- gas-phase protolysis Ru(Me-amd)2(CO)2 + HCl → Ru(Me-amd)Cl(CO)2 + HMe-amd, HMe-amd: N,N'-dimethylacetamidine, Me-amd: N,N'-dimethylacetamidinate: PBE0-D3(BJ)//ωB97X-D3(BJ) (ωB97X-V for some structures) (remark: the same calculation in ωB97M-V missed its lab check on transition metals' reaction enthalpies) molar reaction enthalpy Δ_rH at T = 298 K 25.3 kJ mol⁻¹
- the gas-phase ligand exchange Pt(CH2CHCH2)2 + Ga(CH3)3 → Pt(CH2CHCH2)(CH3) + Ga(CH2CHCH2)(CH3)2: r2SCAN-D4//ωB97X-D3(BJ) (remark: not checked against measurements) molar reaction enthalpy Δ_rH at T = 298 K 120.6 kJ mol⁻¹